formula & symmetry & functional & remark & result \\
\hline
CaPd$_3$O$_4$ & #223 & r2SCAN with spin–orbit coupling & The undoped crystal's own electrons and holes change the coefficient by 10 μV/K or more up to 10²⁰ per cm³ at 300 K, up to 10²¹ at 600 K and up to 10²¹ at 900 K, and the second set's often at heavier doping and lower temperature too. Those values, of which some even have their sign reversed, hang on the overlap, and on giving electrons and holes the same relaxation time. r2SCAN can close a real gap & σ/τ (undoped, 300 K) 14 ×10¹⁸ per Ω m s; σ/τ (undoped, 600 K) 25 ×10¹⁸ per Ω m s; σ/τ (undoped, 900 K) 35 ×10¹⁸ per Ω m s \\
Hg$_3$TeSe$_2$ & #9 & HSE06 with spin–orbit coupling & - & undoped electrical conductivity over relaxation time along the third principal axis at 300 K 0.50 ×10¹⁸ per Ω m s; undoped electrical conductivity over relaxation time along the third principal axis at 600 K 1.5 ×10¹⁸ per Ω m s; undoped electrical conductivity over relaxation time along the third principal axis at 900 K 2.7 ×10¹⁸ per Ω m s \\
Cu9SbAs2S12 & I-42m & HSE06 with spin–orbit coupling & - & intrinsic a-axis conductivity per unit relaxation time (σ$_a$/τ) at T = 300 K 1.8e-05 ×10¹⁸ per Ω m s; intrinsic a-axis conductivity per unit relaxation time (σ$_a$/τ) at T = 600 K 0.023 ×10¹⁸ per Ω m s; intrinsic a-axis conductivity per unit relaxation time (σ$_a$/τ) at T = 900 K 0.31 ×10¹⁸ per Ω m s; conductivity-to-relaxation-time ratio (undoped, c direction, 300 K) 1.1e-05 ×10¹⁸ per Ω m s; conductivity-to-relaxation-time ratio (undoped, c direction, 600 K) 0.012 ×10¹⁸ per Ω m s; conductivity-to-relaxation-time ratio (undoped, c direction, 900 K) 0.15 ×10¹⁸ per Ω m s \\
Ga$_2$Se$_5$ & #12 & HSE06 with spin–orbit coupling & - & undoped electrical conductivity over relaxation time along the best-conducting direction at 900 K 0.00028 ×10¹⁸ per Ω m s; undoped conductivity-to-relaxation-time ratio in the second most conductive principal direction at 900 K 9.1e-05 ×10¹⁸ per Ω m s; undoped electrical conductivity over relaxation time along the third principal axis at 900 K 3.3e-05 ×10¹⁸ per Ω m s \\